Simulation summary

* Sr6YSc(BO3)6 (R-3): r2SCAN mean electron mass 5.30 electron masses
* IrWSe4 (Cm): r²SCAN+rVV10 mean electron mass 2.00 electron masses
* YBi(PO4)2 (I-4m2): r2SCAN mean electron mass 1.20 electron masses
* MgZnPtO4 (Imma): r2SCAN mean electron mass 0.49 electron masses
* MgTiV(PO4)3 (Cc): r²SCAN+U mean electron mass 34.00 electron masses
* Cs2WBr4F2 (C2/m): r²SCAN+U+rVV10 mean electron mass 25.00 electron masses
* K3Si(NO3)F6 (P63/mmc): r2SCAN mean electron mass 7.80 electron masses
* TlMo(AsO4)2 (P-1): r²SCAN+U mean electron mass 3.60 electron masses
* Bi2CdTcO6 (R3): r2SCAN mean electron mass 0.78 electron masses
* CaNb2O3(PO4)2 (C2/c): r2SCAN mean electron mass 1.90 electron masses
* PdGeO4 (C2/m): r²SCAN+rVV10 mean electron mass 1.00 electron masses
* NH4AgWS4 (I-4): r²SCAN+rVV10 mean electron mass 1.90 electron masses
* CrNpMoO6 (P-31c): r²SCAN+U mean electron mass 8.30 electron masses
* Magnéli phase V8O15: HSE06 mean electron mass 3.30 electron masses
* LaBePuN3 (P-1): r2SCAN mean electron mass 1.60 electron masses
* GeSiS4 (I-4): r2SCAN mean electron mass 1.00 electron masses